binary-encounter-Bethe (BEB) theory on Hartree-Fock orbitals with an ωB97M-V threshold run on gaseous SnHCl3, name: trichlorohydridotin (remark: not checked against measurements) finished: electron-impact ionization rate constant (Maxwellian EEDF, Te = 2 eV) = 1.7e-16 m³/s, electron-impact ionization rate constant (Maxwellian EEDF, Te = 3 eV) = 1.9e-15 m³/s, electron-impact ionization rate constant (Maxwellian EEDF, Te = 5 eV) = 1.5e-14 m³/s, electron-impact ionization rate constant (Maxwellian EEDF, Te = 10 eV) = 8.7e-14 m³/s
binary-encounter-Bethe (BEB) theory on Hartree-Fock orbitals with an ωB97M-V threshold run on gaseous MoF5, name: molybdenum pentafluoride (remark: not checked against measurements; Hartree-Fock's electronic state may differ from DFT's) finished: electron-impact ionization rate constant (Maxwellian EEDF, Te = 2 eV) = 2.4e-17 m³/s, electron-impact ionization rate constant (Maxwellian EEDF, Te = 3 eV) = 2.7e-16 m³/s, electron-impact ionization rate constant (Maxwellian EEDF, Te = 5 eV) = 3e-15 m³/s, electron-impact ionization rate constant (Maxwellian EEDF, Te = 10 eV) = 2.7e-14 m³/s
binary-encounter-Bethe (BEB) theory on Hartree-Fock orbitals with an ωB97M-V threshold run on gaseous B(vinyl)Cl2, name: dichloro(vinyl)borane (remark: not checked against measurements) finished: electron-impact ionization rate constant (Maxwellian EEDF, Te = 2 eV) = 1.8e-16 m³/s, electron-impact ionization rate constant (Maxwellian EEDF, Te = 3 eV) = 1.8e-15 m³/s, electron-impact ionization rate constant (Maxwellian EEDF, Te = 5 eV) = 1.4e-14 m³/s, electron-impact ionization rate constant (Maxwellian EEDF, Te = 10 eV) = 7.9e-14 m³/s
binary-encounter-Bethe (BEB) theory on Hartree-Fock orbitals with an ωB97M-V threshold run on gaseous n-C6H14, name: hexane (remark: not checked against measurements) finished: electron-impact ionization rate constant (Maxwellian EEDF, Te = 2 eV) = 1.9e-16 m³/s, electron-impact ionization rate constant (Maxwellian EEDF, Te = 3 eV) = 2.1e-15 m³/s, electron-impact ionization rate constant (Maxwellian EEDF, Te = 5 eV) = 1.7e-14 m³/s, electron-impact ionization rate constant (Maxwellian EEDF, Te = 10 eV) = 1e-13 m³/s
binary-encounter-Bethe (BEB) theory on Hartree-Fock orbitals with an ωB97M-V threshold run on gaseous BH2(NCO), name: (isocyanato)borane (remark: not checked against measurements) finished: electron-impact ionization rate constant (Maxwellian EEDF, Te = 2 eV) = 7.3e-17 m³/s, electron-impact ionization rate constant (Maxwellian EEDF, Te = 3 eV) = 7.3e-16 m³/s, electron-impact ionization rate constant (Maxwellian EEDF, Te = 5 eV) = 5.8e-15 m³/s, electron-impact ionization rate constant (Maxwellian EEDF, Te = 10 eV) = 3.6e-14 m³/s
binary-encounter-Bethe (BEB) theory on Hartree-Fock orbitals with an ωB97M-V threshold run on gaseous SiH3(CH2Ph), name: (benzyl)silane (remark: not checked against measurements) finished: electron-impact ionization rate constant (Maxwellian EEDF, Te = 2 eV) = 6.4e-16 m³/s, electron-impact ionization rate constant (Maxwellian EEDF, Te = 3 eV) = 4.5e-15 m³/s, electron-impact ionization rate constant (Maxwellian EEDF, Te = 5 eV) = 2.7e-14 m³/s, electron-impact ionization rate constant (Maxwellian EEDF, Te = 10 eV) = 1.4e-13 m³/s
binary-encounter-Bethe (BEB) theory on Hartree-Fock orbitals with an ωB97M-V threshold run on gaseous TeH(tBu), name: (tert-butyl)hydridotellurium (remark: not checked against measurements) finished: electron-impact ionization rate constant (Maxwellian EEDF, Te = 2 eV) = 9e-16 m³/s, electron-impact ionization rate constant (Maxwellian EEDF, Te = 3 eV) = 5.4e-15 m³/s, electron-impact ionization rate constant (Maxwellian EEDF, Te = 5 eV) = 2.8e-14 m³/s, electron-impact ionization rate constant (Maxwellian EEDF, Te = 10 eV) = 1.3e-13 m³/s
binary-encounter-Bethe (BEB) theory on Hartree-Fock orbitals with an ωB97M-V threshold run on gaseous SiH2(NEtMe), name: (ethylmethylamido)dihydridosilicon (remark: not checked against measurements) finished: electron-impact ionization rate constant (Maxwellian EEDF, Te = 2 eV) = 7.4e-16 m³/s, electron-impact ionization rate constant (Maxwellian EEDF, Te = 3 eV) = 4.1e-15 m³/s, electron-impact ionization rate constant (Maxwellian EEDF, Te = 5 eV) = 2.1e-14 m³/s, electron-impact ionization rate constant (Maxwellian EEDF, Te = 10 eV) = 1e-13 m³/s
binary-encounter-Bethe (BEB) theory on Hartree-Fock orbitals with an ωB97M-V threshold run on gaseous ZnPh2, name: diphenylzinc (remark: not checked against measurements) finished: electron-impact ionization rate constant (Maxwellian EEDF, Te = 2 eV) = 1.2e-15 m³/s, electron-impact ionization rate constant (Maxwellian EEDF, Te = 3 eV) = 8e-15 m³/s, electron-impact ionization rate constant (Maxwellian EEDF, Te = 5 eV) = 4.4e-14 m³/s, electron-impact ionization rate constant (Maxwellian EEDF, Te = 10 eV) = 2e-13 m³/s
binary-encounter-Bethe (BEB) theory on Hartree-Fock orbitals with an ωB97M-V threshold run on gaseous AlF3(thf), name: trifluoro(tetrahydrofuran)aluminium (remark: not checked against measurements) finished: electron-impact ionization rate constant (Maxwellian EEDF, Te = 2 eV) = 6.4e-17 m³/s, electron-impact ionization rate constant (Maxwellian EEDF, Te = 3 eV) = 8.9e-16 m³/s, electron-impact ionization rate constant (Maxwellian EEDF, Te = 5 eV) = 9.2e-15 m³/s, electron-impact ionization rate constant (Maxwellian EEDF, Te = 10 eV) = 6.9e-14 m³/s
binary-encounter-Bethe (BEB) theory on Hartree-Fock orbitals with an ωB97M-V threshold run on gaseous Al(NEt2), name: (diethylamido)aluminium (remark: not checked against measurements) finished: electron-impact ionization rate constant (Maxwellian EEDF, Te = 2 eV) = 1e-15 m³/s, electron-impact ionization rate constant (Maxwellian EEDF, Te = 3 eV) = 5.7e-15 m³/s, electron-impact ionization rate constant (Maxwellian EEDF, Te = 5 eV) = 2.9e-14 m³/s, electron-impact ionization rate constant (Maxwellian EEDF, Te = 10 eV) = 1.3e-13 m³/s
binary-encounter-Bethe (BEB) theory on Hartree-Fock orbitals with an ωB97M-V threshold run on gaseous BH2(CF3), name: (trifluoromethyl)borane (remark: not checked against measurements) finished: electron-impact ionization rate constant (Maxwellian EEDF, Te = 2 eV) = 2.2e-17 m³/s, electron-impact ionization rate constant (Maxwellian EEDF, Te = 3 eV) = 3.2e-16 m³/s, electron-impact ionization rate constant (Maxwellian EEDF, Te = 5 eV) = 3.4e-15 m³/s, electron-impact ionization rate constant (Maxwellian EEDF, Te = 10 eV) = 2.7e-14 m³/s
binary-encounter-Bethe (BEB) theory on Hartree-Fock orbitals with an ωB97M-V threshold run on gaseous SrCp2, name: bis(cyclopentadienyl)strontium (remark: not checked against measurements) finished: electron-impact ionization rate constant (Maxwellian EEDF, Te = 2 eV) = 1.7e-15 m³/s, electron-impact ionization rate constant (Maxwellian EEDF, Te = 3 eV) = 9.8e-15 m³/s, electron-impact ionization rate constant (Maxwellian EEDF, Te = 5 eV) = 4.8e-14 m³/s, electron-impact ionization rate constant (Maxwellian EEDF, Te = 10 eV) = 2e-13 m³/s
binary-encounter-Bethe (BEB) theory on Hartree-Fock orbitals with an ωB97M-V threshold run on gaseous InCl2(dmae), name: dichloro(2-dimethylaminoethoxo)indium (remark: not checked against measurements) finished: electron-impact ionization rate constant (Maxwellian EEDF, Te = 2 eV) = 3.5e-16 m³/s, electron-impact ionization rate constant (Maxwellian EEDF, Te = 3 eV) = 3.3e-15 m³/s, electron-impact ionization rate constant (Maxwellian EEDF, Te = 5 eV) = 2.4e-14 m³/s, electron-impact ionization rate constant (Maxwellian EEDF, Te = 10 eV) = 1.4e-13 m³/s
binary-encounter-Bethe (BEB) theory on Hartree-Fock orbitals with an ωB97M-V threshold run on gaseous ZrMe, name: methylzirconium (remark: not checked against measurements; Hartree-Fock's electronic state may differ from DFT's; a ground state's spin is unsure) finished: electron-impact ionization rate constant (Maxwellian EEDF, Te = 2 eV) = 2.3e-15 m³/s, electron-impact ionization rate constant (Maxwellian EEDF, Te = 3 eV) = 9.4e-15 m³/s, electron-impact ionization rate constant (Maxwellian EEDF, Te = 5 eV) = 3.4e-14 m³/s, electron-impact ionization rate constant (Maxwellian EEDF, Te = 10 eV) = 1.1e-13 m³/s
binary-encounter-Bethe (BEB) theory on Hartree-Fock orbitals with an ωB97M-V threshold run on gaseous Al(OMe), name: methoxoaluminium (remark: not checked against measurements) finished: electron-impact ionization rate constant (Maxwellian EEDF, Te = 2 eV) = 4.4e-16 m³/s, electron-impact ionization rate constant (Maxwellian EEDF, Te = 3 eV) = 2.8e-15 m³/s, electron-impact ionization rate constant (Maxwellian EEDF, Te = 5 eV) = 1.4e-14 m³/s, electron-impact ionization rate constant (Maxwellian EEDF, Te = 10 eV) = 6.2e-14 m³/s